Simulation summary

crystal & symmetry & system & method & remark & result & measured \\
\hline
rhombohedral Mg$_2$SrSb$_2$O$_8$ & #148 & (0001) in-plane biaxial strain of +1.5% & DFT-PBEsol & - & electron effective mass m* 0.33 m₀ & - \\
rhombohedral PbSi$_8$C & #160 & - & PET-OMat-S (machine-learned potential) & - & V/N 20 Å3/atom & - \\
AgAlFBr3 & P1 & - & MS2 & - & hole conductivity effective mass (directional harmonic mean) 1.839 m₀ & - \\
rhombohedral AlAgS$_2$ & #160 & - & DFT-PBEsol & doubtful & electron effective mass m* 0.18 m₀ & - \\
tetragonal Pd$_6$MnTi & #123 & - & DFT-PBEsol & - & heat of formation -0.4 eV/atom & - \\
hexagonal CuRbSe & #194 & - & SevenNet-l3i5 (machine-learned potential) & - & Hill shear modulus 18.48 GPa; VRH-averaged elastic modulus E 47.02 GPa; c$_{11}$ 85.72 GPa; c$_{12}$ 36.02 GPa; c$_{13}$ 11.92 GPa; c$_{33}$ 44.60 GPa & - \\
tetragonal TaTi$_5$Sb$_2$ & #115 & -1% uniaxial strain parallel to [001] & DFT-PBEsol & - & V/N 17 Å3/atom & - \\
rhombohedral MoVF$_6$ & #148 & - & MVS & - & largest atomic spin magnetic moment 2.551 Bohr magnetons & - \\
La4PtSeS2 & Imma & Imma order with 46% unlike pairs & DFT-HSE06 & doubtful: it includes the strain energy of another functional's geometry & heat of formation -2.0 eV/atom & - \\
HfSn3O8 & P2 & at 12 GPa & PET-OMat-S (machine-learned potential) & - & V/N 12 Å3/atom & - \\
tetragonal InRuNbSc & #99 & - & SCAN & - & heat of formation -0.4 eV/atom & - \\
triclinic Sn$_4$H$_6$Cl$_{10}$Si$_4$ & #2 & - & rVV10 & - & Hill shear modulus 4.80 GPa; VRH-averaged elastic modulus E 12.10 GPa; Poisson's ratio from the Hill-averaged bulk and shear moduli 0.261 & - \\
C15 Co$_2$Ta & #227 & - & PBEsol+SOC & - & calculated energy band gap 0.0 eV & - \\
tetragonal Mg$_3$Cd$_2$Se$_5$ & #119 & - & SG4 & doubtful: it includes the strain energy of another functional's geometry & heat of formation -0.9 eV/atom & - \\
rhombohedral TaRbI$_6$ & #166 & - & DFT-HSE06 & - & ρ 4.346 g/cm^3; average nearest-neighbor distance ⟨d$_{NN}$⟩ 2.884 angstrom; a 11.99 angstrom; lattice parameter c 9.457 angstrom; mean radius of the first coordination shell around the iodine site 2.744 angstrom & - \\
R-Nb$_2$O$_5$ & - & - & DD-r2SCANH & - & calculated energy band gap 4.6 eV & Nb2O5 (phase not stated): band gap 3.4 eV (n-type) \\